According to harmonic transition-state theory on RPBE//rev-vdW-DF2, the reaction CH3C(O)CHCHCHCHCH* + O* → CH2C(O)CHCHCHCHCH* + OH* on Mo(110) (remark: the barrier may be too low, as DFT didn't follow the whole path) has a log10 of the forward rate coefficient in s⁻¹ per surface site at 200 °C, for unit coverages of the reactants of -2.3, a log10 of the forward rate coefficient in s⁻¹ per surface site at 300 °C, for unit coverages of the reactants of 0.3, a log10 of the forward rate coefficient in s⁻¹ per surface site at 400 °C, for unit coverages of the reactants of 2.1 and a log10 of the backward rate constant in site⁻¹ s⁻¹ at 300 °C and unit coverages of 6.5.
According to harmonic transition-state theory on r2SCAN+rVV10//rev-vdW-DF2, the dissociation of RuO(chd)* into RuO* and chd* on Ru(101̄1) (chd: 1,3-cyclohexadiene) (remark: the same calculation in rev-vdW-DF2 missed its lab check on barriers; the path may rise further; only an estimate, as no saddle converged) has a log₁₀ of the forward rate constant k_f (s⁻¹) at 200 °C of 0.2, a log₁₀ of the forward rate constant k_f (s⁻¹) at 300 °C of 2.5, a log₁₀ of the forward rate constant k_f (s⁻¹) at 400 °C of 4.0 and a log10 of the backward rate constant in site⁻¹ s⁻¹ at 300 °C and unit coverages of 0.8.